Computed values

r²SCAN ΔSCF on r²SCAN+rVV10 geometries gives an O atom (in C5H13OSi; bonded to C and Si; accepting 2 H bonds from O) of the adsorbed product of the step O-SiMe2(NMe2)* + iPrOH → O-SiMe2(OiPr)* + HNMe2 (earlier: SiMe2(NMe2)2 binds at O-H and loses NMe2 as HNMe2) on hydroxylated α-cristobalite SiO2(101) (single silanols, 4.9 OH/nm²) (coverage 0.61 per nm²) (remark: its lab check passed, but had no case like this; the product may have lower forms) an O 1s binding energy (referenced to the vacuum level of the adsorbate-free surface, calibrated to one measured line) of 538.10 eV, a XPS chemical shift of O 1s from the substrate component of 0.12 eV, an initial-state O 1s chemical shift referenced to the substrate signal of 0.46 eV and an O 1s XPS shift due to final-state effects, measured from the substrate's own peak of -0.34 eV.